DFT results

compound & system & functional & remark & result \\
\hline
hydroxylated α-cristobalite SiO2(101) (single silanols, 4.9 OH/nm²) & reaction B-O-H* + AlMe3 → B-O-AlMe2* + CH4 (next cycle's ligand exchange; following O-H* + BCl3 → O-BCl2* + HCl and then O-BCl2* + H2O → O-BCl(OH)* + HCl and then O-BCl(OH)* + H2O → O-B(OH)2* + HCl; the grafted B is bonded to one O of the surface), lateral cell size 1.63 nm² & HSE06-D3(BJ)//r2SCAN+rVV10 & - & calculated E_LUMO − E_HOMO of the thin slab before the step (surface states counted) 7.70 eV; energy of the slab's highest occupied state with respect to vacuum prior to reaction -8.98 eV; pre-reaction slab LUMO (vs. vacuum) -1.28 eV; calculated band gap of the thin slab at the transition state (surface states included) 5.61 eV \\
hydrogen-passivated Si(100)-2×1 surface with one hydrogen atom on each dimer atom & etch step (*Si)2(*SiH)SiH + H2O2(g) → (*Si)(*SiH)SiH(OH) + *Si(OH) (H2O2 breaking the Si-Si back bond; biaxially strained by -2%), 1.14 nm² slab model & HSE06-D3(BJ)//r2SCAN+rVV10 & its k-points omit Γ, so the gap may be too wide & calculated thin-slab energy gap before the reaction step, taking surface states into account 2.11 eV; energy of the highest occupied state of the initial slab, referenced to vacuum -5.29 eV; E_LUMO (slab, before reaction, vs. vacuum) -3.18 eV; calculated band gap Eg of the thin slab after reaction (surface states included, any gas-phase product removed) 2.12 eV; highest occupied eigenvalue of the reacted slab, referenced to the vacuum level, with no gas-phase products present -5.14 eV; E_LUMO − E_vac of the slab (after the step, any gaseous product desorbed) -3.02 eV \\
β-Si3N4(0001) slab capped with 6.0 NH2/nm² and 6.0 NH/nm² & etch step (*N)2(*NH)Hf(NH2) + HF(g) → (*N)2(*NH)HfF + NH3(g) (HF replacing NH2; Hf in place of the reacting Si atom; the site also has a dative bond to *NH), 1.50 nm² slab model & HSE06-D3(BJ)//r2SCAN+rVV10 & the saddle covers only a later part of the step; the saddle may be that of another motion & calculated thin-slab band gap including surface states at the transition state 4.21 eV \\
Ge(110), with one H on each top Ge atom & etch step (*Ge)(*GeH)2Ge• + Cl2(g) → (*Ge)(*GeH)2GeCl + Cl(g) (the dangling bond taking Cl from Cl2), 1.36 nm² cell & r2SCAN+rVV10 & its k-points omit Γ, so the gap may be too wide & calculated thin-slab energy gap before the reaction step, taking surface states into account 0.81 eV \\
(100) surface of Si0.5Ge0.5 in the 2×1 reconstruction with one F at each end of every dimer & etch step F2(g) → F (on a further Si) + F (on the site's neighbour Ge and a further Ge), with the surface's Ge-Ge parted (the first reaction of F2 near the Si-Ge back bond of (*Ge)2(*GeF)SiF), at a site with one Si that starts bonded to F at 1.59, Ge at 2.38, Ge at 2.39 and Ge at 2.46 Å, 1.22 nm² cell & HSE06-D3(BJ)//r2SCAN+rVV10 & its k-points omit Γ, so the gap may be too wide; one random arrangement of the alloy & calculated thin-slab energy gap before the reaction step, taking surface states into account 1.82 eV; energy of the highest occupied state of the initial slab, referenced to vacuum -7.38 eV; E_LUMO (slab, before reaction, vs. vacuum) -5.55 eV; calculated thin-slab band gap including surface states at the transition state 1.42 eV; calculated electronic gap of the thin slab model with surface-bound products, counting surface states 1.83 eV \\